Computed values

compound, method, remark, result
rhombohedral Al2O3(0001)/cubic CsF(110), r²SCAN+rVV10 with HSE06 band edges, -, VBM of the film relative to the substrate 1.03 eV; CBM of the film relative to the substrate 1.88 eV
tetragonal ZnCN2(110) covered by cubic C(111), r²SCAN+rVV10, -, shortest interfacial contact distance 1.47 angstrom
Pm-3m SrTiO3(100) on Cmc21 Bi2GeO5(100), r²SCAN+rVV10, -, ideal work of separation (W_sep) 1.72 J/m2; shortest interfacial contact distance 2.02 angstrom; interface dipole potential step ΔV 0.0282 eV
Fm-3m BaTe(100) on R-3m B(01-12), r²SCAN+rVV10 with HSE06 band edges, -, VBM of the film relative to the substrate -0.905 eV; CBM of the film relative to the substrate -0.914 eV
Mo(111) contact to single-layer SnS, r²SCAN+rVV10 with HSE06 band edges, "the sheet didn't stay whole; this method failed a lab check: a barrier's change between two contacts, against spectra", barrier height ΦBn 0.638 eV; barrier height ΦBp 1.50 eV
orthorhombic SrBi2Ta2O9(100) covered by cubic BaO(100), r²SCAN+rVV10, -, shortest interfacial contact distance 2.18 angstrom; interface dipole potential step ΔV -3.49 eV
"α-Pt2Si(112) contact on cubic CaO(100), fit 2", r²SCAN+rVV10 with HSE06 band edges, this method failed a lab check: a barrier's change between two metals on one substrate, barrier height ΦBn 2.18 eV; barrier height ΦBp 3.13 eV
4H SiC(11-20) covered by orthorhombic ZnSiN2(010), r²SCAN+rVV10, -, ideal work of separation (W_sep) 4.59 J/m2; shortest interfacial contact distance 1.77 angstrom; interface dipole potential step ΔV -0.828 eV